Calculated properties

HSE06 predicts that zincblende beryllium sulfide [F-43m, cubic] has an average volume per atom of 14 Å^3/atom. the Bethe-Salpeter equation (on r2SCAN's bands) gives Li2CsCl3 [Cmcm, orthorhombic] (gap: G0W0) a BSE-calculated electron–hole binding energy of the lowest-lying spin-singlet exciton of 1.073 eV, an energy separation from S1 to the first bright excitonic state of 10 meV, a splitting between the lowest singlet and the first non-dark singlet of 10 meV, a total oscillator strength density of the lowest-lying bright exciton of 4.00 per nm³, a f_osc (first bright exciton, optimal polarization) of 12.0 per nm³ and a ΔEST of 283.0 meV. r2SCAN, from the Fermi surface predicts that silver(I,III) oxide [I41/acd, tetragonal] has a mean free-carrier plasma frequency ωpl of 2.86 eV. r²SCAN gives SnNi2Lu2 [Immm, orthorhombic] a phonon-limited resistivity at room temperature along the most conductive direction (r2SCAN) of 21.93 micro-ohm cm, a r2SCAN electrical resistivity anisotropy ratio (max/min) of 2.21, an electrical resistivity due to phonon scattering at 77 K, calculated with Ziman's formula and the r2SCAN functional of 5.38 micro-ohm cm, a phonon-limited (1/ρ)(dρ/dT) at room temperature from r2SCAN of 0.349 % per K, a Drude momentum relaxation time at room temperature calculated with r²SCAN of 10.4 fs and a r2SCAN plasma frequency of 4.11 eV. DD-r2SCANH with spin-orbit coupling predicts that ZnCd2TeO6 [R3, rhombohedral] has a calculated VBM–CBM gap of 3.6 eV. HSE06 predicts that Cu2ScLiSb2 [P-4m2, tetragonal] has a calculated VBM–CBM gap of 0.0 eV. r²SCAN gives Sn2Re6Se11 [R-3c] an average volume per atom of 23 Å^3/atom. r2SCAN+rVV10 predicts that NiP8 [C2/m, monoclinic] has a formation energy with respect to competing phases of 37 meV/atom. HSE06, on the structure from r2SCANh gives K2CdTe2O6 [R-3m, rhombohedral] an electronic contribution to the relative permittivity at the HSE06 level of 3.10. r²SCAN predicts that HgRb2Te2 [Ibam, orthorhombic] has a calculated smallest direct band-gap energy Eg,dir of 1.71 eV. HSE06 predicts that MgRb2GeBr6 [P21, monoclinic] has a calculated VBM–CBM gap of 3.1 eV. r2SCAN+rVV10 predicts that KHSe [P4mm, tetragonal] has a crystal density of 2.86 g/cm³ and an E_coh of 2.76 eV per atom. r2SCAN+rVV10 gives K2BrClF2 [Cm, monoclinic] a net magnetic moment μ of 0.0 μ_B/atom. r2SCAN, from the optical spectrum predicts that Pd3S8 [R-3] has a Drude plasma energy ħω_p of 3.64 eV. r²SCAN predicts that Ni2SrKP2 [P-3m1, trigonal] has an enthalpy of formation of -0.7 eV per atom. r2SCAN+rVV10 gives CaBaPBr [R3m, rhombohedral] a crystal density of 3.79 g/cm³, a formation energy with respect to competing phases of 32 meV/atom and an E_coh of 4.17 eV per atom.